First-principles data

* Ga2Sr3As4 (space group C2/c, no. 15), (100) in-plane biaxial strain of +0.8%: HSE longest center-to-vertex distance in the Ga coordination polyhedron 2.556 Å, relative change in the (100) interplanar spacing -0.522 %
* Ga3B3As4Bi2 (space group P3m1, no. 156), +3% [11-20] uniaxial strain: r²SCAN (remark: doubtful: the result may have an error that comes from the set-up or the analysis) longest center-to-vertex distance in the Ga coordination polyhedron 2.455 Å
* GaPt3Y4 (space group Pmm2, no. 25), (001) in-plane biaxial strain of +2%: r²SCAN longest center-to-vertex distance in the Ga coordination polyhedron 3.068 Å, relative change in the (001) interplanar spacing -2.048 %
* GaPdCa (space group P2_1/c, no. 14), (100) in-plane biaxial strain of +3%: r²SCAN longest center-to-vertex distance in the Ga coordination polyhedron 2.816 Å, relative change in the (100) interplanar spacing -2.836 %
* Ga2ScY3Se6 (space group Cm, no. 8), (100) in-plane biaxial strain of -0.8%: r²SCAN longest center-to-vertex distance in the Ga coordination polyhedron 3.345 Å, relative change in the (100) interplanar spacing 0.526 %
* AlGa3Ta4 (space group Pmm2, no. 25), +1% [001] uniaxial strain: r²SCAN longest center-to-vertex distance in the Ga coordination polyhedron 2.950 Å, average Poisson strain -0.264 %
* Ga4Ca3Si2 (space group C2/m, no. 12), +1% [100] uniaxial strain: r²SCAN longest center-to-vertex distance in the Ga coordination polyhedron 2.415 Å, average Poisson strain -0.174 %
* GaAlLi2K4P4 (space group I222, no. 23), (001) in-plane biaxial strain of +0.75%: HSE longest center-to-vertex distance in the Ga coordination polyhedron 2.442 Å, relative change in the (001) interplanar spacing -0.629 %
* GaMn5 (space group Cmmm, no. 65), (001) in-plane biaxial strain of -0.5%: GGA-PBEsol longest center-to-vertex distance in the Ga coordination polyhedron 2.937 Å, relative change in the (001) interplanar spacing 0.398 %
* Ga3Al2N3As2 (space group C2, no. 5), (001) in-plane biaxial strain of +3%: HSE longest center-to-vertex distance in the Ga coordination polyhedron 2.038 Å, relative change in the (001) interplanar spacing -2.483 %
* Ga2Na2SeTe3 (space group Fmm2, no. 42), (010) in-plane biaxial strain of +1.2%: GGA-PBEsol longest center-to-vertex distance in the Ga coordination polyhedron 2.654 Å, relative change in the (010) interplanar spacing -0.663 %
* Sb2Ga2SSe5 (space group Cm, no. 8), +0.75% [001] uniaxial strain: HSE06+D3 longest center-to-vertex distance in the Ga coordination polyhedron 2.634 Å, average Poisson strain -0.116 %